PET-OMat-S (machine-learned potential) gives tetragonal ScNiCu (I4mm) a C44 of 49.26 GPa and a Poisson's ratio ν_H in the Hill approximation of 0.352.
DFT (PBEsol) predicts that cubic NbGaF6 (Fm-3m) has a C44 of 0.90 GPa and a Poisson's ratio ν_H in the Hill approximation of 0.403.
SevenNet-l3i5 (machine-learned potential) gives tetragonal CrCuAl (P4/nmm) a C44 of 57.63 GPa, a Poisson's ratio ν_H in the Hill approximation of 0.394, a polycrystalline longitudinal sound velocity of 5.648 km/s, a polycrystalline transverse sound velocity of 2.360 km/s and a Debye temperature (elastic) of 339.2 K.
hybrid DFT (HSE06) gives CuAlTe2 (I-42d) a C44 of 34.76 GPa, a Poisson's ratio ν_H in the Hill approximation of 0.292, a polycrystalline longitudinal sound velocity of 4.120 km/s, a polycrystalline transverse sound velocity of 2.232 km/s and a Debye temperature (elastic) of 245.2 K. Experimentally, it has a Debye temperature of 303 K (chalcopyrite).